Computed values

[r2SCAN+SOC] CaLa2Zn3 (P4/mmm, tetragonal) (remark: doubtful: it includes the strain energy of another functional's geometry): formation enthalpy = -0.30 eV/atom
[AM05] InPt2SbTi2 (I-42d, tetragonal): formation enthalpy = -0.75 eV/atom
[LDA] In2Hf2O7 (C2/m) (remark: doubtful: it includes the strain energy of another functional's geometry): formation enthalpy = -2.76 eV/atom
[BEEF-vdW] AgCuInSc (F-43m, cubic): formation enthalpy = -0.26 eV/atom
[rVV10] NNiSY (R-3m, rhombohedral): formation enthalpy = -0.80 eV/atom
[GGA-PBEsol] Al3InN3P (Pm, monoclinic): formation enthalpy = -0.79 eV/atom
[PET-OMAD-S (machine-learned potential)] MgBe3S2Te2 (R3m): formation enthalpy = -0.63 eV/atom
[r²SCAN] AgF4Mg (I4/mcm, tetragonal): formation enthalpy = -2.43 eV/atom
[SevenNet-0+D3(BJ) (machine-learned potential)] Bi2NbO8Ta (P2, monoclinic): formation enthalpy = -2.22 eV/atom
[MACE-MPA-0 (machine-learned potential)] AgAl4Ir2Ni (Cmmm, orthorhombic): formation enthalpy = -0.61 eV/atom
[HSE] InLa2Te (Cmcm, orthorhombic): formation enthalpy = -1.25 eV/atom
[HSE] C2CuLi (P4/mmm, tetragonal): formation enthalpy = 0.28 eV/atom